crystal & space group & case & method & remark & result \\
\hline
4H-SiC & - & pair made of the Si vacancy and substitutional P on the Si site, on the hexagonal site of Si and the quasi-cubic site of Si, net spin 3 μB at charge 0 and 2 μB at charge -1, in a metastable form at charge -1 & HISS & the spin is unsure; such values missed their lab check & Eem for electron capture at q = 0 (vertical, if radiative) 1.12 eV; E_abs for electron photoemission to the conduction band from q = -1 (vertical) 1.88 eV; vertical photoluminescence energy for hole capture at charge -1 1.80 eV; vertical valence-band-to-defect transition energy, initial charge 0 2.56 eV \\
monoclinic HfO2 & P21/c & W on Hf's site next to a vacancy of Hf, net spin 0 μB at charge -2 and 1 μB at charge -3 & HISS & such values missed their lab check & Eem for electron capture at q = -2 (vertical, if radiative) 1.18 eV; E_abs for electron photoemission to the conduction band from q = -3 (vertical) 3.29 eV \\